TlHf2C in P63/mmc by DFT-PBEsol → smallest principal value of the phonon-limited resistivity tensor at 300 K with spin-orbit coupling (SOC) 8.76 μΩ cm, ratio of the largest to the smallest principal resistivity with spin-orbit coupling (SOC) 7.94, phonon-limited resistivity at 77 K from the Ziman formula, including spin-orbit coupling 2.00 μΩ cm, temperature coefficient of the phonon-limited resistivity at 300 K with spin-orbit coupling 0.383 % per K, Drude scattering time τ at 300 K (with SOC) 25.8 fs, ħω_p (PBEsol+SOC) 3.92 eV
RbZn2Sb2 in I4/mmm by DFT-PBEsol → smallest principal value of the phonon-limited resistivity tensor at 300 K with spin-orbit coupling (SOC) 24.10 μΩ cm, ratio of the largest to the smallest principal resistivity with spin-orbit coupling (SOC) 132.95, phonon-limited resistivity at 77 K from the Ziman formula, including spin-orbit coupling 8.25 μΩ cm, temperature coefficient of the phonon-limited resistivity at 300 K with spin-orbit coupling 0.340 % per K, Drude scattering time τ at 300 K (with SOC) 8.7 fs, ħω_p (PBEsol+SOC) 3.95 eV
ScRh2In in Fm-3m by DFT-PBEsol → smallest principal value of the phonon-limited resistivity tensor at 300 K with spin-orbit coupling (SOC) 9.13 μΩ cm, ratio of the largest to the smallest principal resistivity with spin-orbit coupling (SOC) 1.00, phonon-limited resistivity at 77 K from the Ziman formula, including spin-orbit coupling 1.38 μΩ cm, temperature coefficient of the phonon-limited resistivity at 300 K with spin-orbit coupling 0.364 % per K, Drude scattering time τ at 300 K (with SOC) 57.4 fs, ħω_p (PBEsol+SOC) 3.06 eV
BiInLaSb in P21/m by DFT-PBEsol → smallest principal value of the phonon-limited resistivity tensor at 300 K with spin-orbit coupling (SOC) 22.76 μΩ cm, ratio of the largest to the smallest principal resistivity with spin-orbit coupling (SOC) 7.28, phonon-limited resistivity at 77 K from the Ziman formula, including spin-orbit coupling 6.92 μΩ cm, temperature coefficient of the phonon-limited resistivity at 300 K with spin-orbit coupling 0.343 % per K, Drude scattering time τ at 300 K (with SOC) 13.9 fs, ħω_p (PBEsol+SOC) 3.28 eV
Na2TaWO6 in R-3 by DFT-PBEsol → smallest principal value of the phonon-limited resistivity tensor at 300 K with spin-orbit coupling (SOC) 12.46 μΩ cm, ratio of the largest to the smallest principal resistivity with spin-orbit coupling (SOC) 1.03, phonon-limited resistivity at 77 K from the Ziman formula, including spin-orbit coupling 0.85 μΩ cm, temperature coefficient of the phonon-limited resistivity at 300 K with spin-orbit coupling 0.496 % per K, Drude scattering time τ at 300 K (with SOC) 24.6 fs, ħω_p (PBEsol+SOC) 3.95 eV
alpha-PbO2-type iridium(IV) oxide by DFT-PBEsol → smallest principal value of the phonon-limited resistivity tensor at 300 K with spin-orbit coupling (SOC) 35.16 μΩ cm, ratio of the largest to the smallest principal resistivity with spin-orbit coupling (SOC) 6.98, phonon-limited resistivity at 77 K from the Ziman formula, including spin-orbit coupling 4.21 μΩ cm, temperature coefficient of the phonon-limited resistivity at 300 K with spin-orbit coupling 0.499 % per K, Drude scattering time τ at 300 K (with SOC) 22.9 fs, ħω_p (PBEsol+SOC) 1.81 eV
Os2RuHf3 in P-3m1 by DFT-PBEsol → smallest principal value of the phonon-limited resistivity tensor at 300 K with spin-orbit coupling (SOC) 4.54 μΩ cm, ratio of the largest to the smallest principal resistivity with spin-orbit coupling (SOC) 1.00, phonon-limited resistivity at 77 K from the Ziman formula, including spin-orbit coupling 0.65 μΩ cm, temperature coefficient of the phonon-limited resistivity at 300 K with spin-orbit coupling 0.365 % per K, Drude scattering time τ at 300 K (with SOC) 57.6 fs, ħω_p (PBEsol+SOC) 4.33 eV
Os2ZrHf in Fm-3m by DFT-PBEsol → smallest principal value of the phonon-limited resistivity tensor at 300 K with spin-orbit coupling (SOC) 4.77 μΩ cm, ratio of the largest to the smallest principal resistivity with spin-orbit coupling (SOC) 1.00, phonon-limited resistivity at 77 K from the Ziman formula, including spin-orbit coupling 0.66 μΩ cm, temperature coefficient of the phonon-limited resistivity at 300 K with spin-orbit coupling 0.367 % per K, Drude scattering time τ at 300 K (with SOC) 52.8 fs, ħω_p (PBEsol+SOC) 4.41 eV